SnGe3 (P3m1) / r2SCAN meta-GGA / density of states within about 0.4 eV of the Fermi level 0.073 states/eV per atom
MoSi4C5 (P3m1, No. 156), neutral carbon vacancy defect (Vac_C) (site 4 of 5), 40-atom cell / r2SCAN meta-GGA (remark: doubtful: the average over energy may be far from the value at the Fermi level itself, and can even change the other way) / density of states within about 0.4 eV of the Fermi level 0.239 states/eV per atom
yttrium titanium germanide (YTiGe) (P4/nmm, No. 129) / rev-vdW-DF2 / density of states within about 0.4 eV of the Fermi level 1.066 states/eV per atom
Ti3Ta3C4Si2 (P3m1, No. 156) / DFT (PBE) / density of states within about 0.4 eV of the Fermi level 0.368 states/eV per atom
NbW3S2Se6 (P1, No. 1) / r2SCAN meta-GGA (remark: doubtful) / density of states within about 0.4 eV of the Fermi level 0.257 states/eV per atom
Zr3CN2 (P-1), O substituting for N (site 1 of 3), 1 in 8 / DFT-LDA / density of states within about 0.4 eV of the Fermi level 0.287 states/eV per atom
iron vanadium nitride (Fe2VN3) (P3m1, No. 156) / DFT-LDA / density of states within about 0.4 eV of the Fermi level 0.759 states/eV per atom / largest spin moment on one atom 0.008 μB
tin arsenide (Sn4As3) (R-3m, No. 166), neutral arsenic vacancy defect (Vac_As) (site 1 of 2), 28-atom cell / DFT (PBEsol) / density of states within about 0.4 eV of the Fermi level 0.380 states/eV per atom
delta-WC / DFT (PBE) / density of states within about 0.4 eV of the Fermi level 0.145 states/eV per atom
Ti4C3N (Pm-3m, No. 221), oxygen substitutional on nitrogen (O_N), 1 in 4 / DFT (PBE) / density of states within about 0.4 eV of the Fermi level 0.262 states/eV per atom
PdNiGe (P4/nmm), neutral Pd vacancy, 24-atom cell / DFT (PBEsol) / density of states within about 0.4 eV of the Fermi level 0.247 states/eV per atom
Co-Ni-Cu compound CoNiCu2 (Cm, No. 8), iridium substitutional on cobalt (Ir_Co) (next to 2 Co, 5 Cu and 5 Ni), 1 in 6 / DFT-LDA / density of states within about 0.4 eV of the Fermi level 1.052 states/eV per atom / spin polarisation near the Fermi level -53.02 % / largest spin moment on one atom 1.654 μB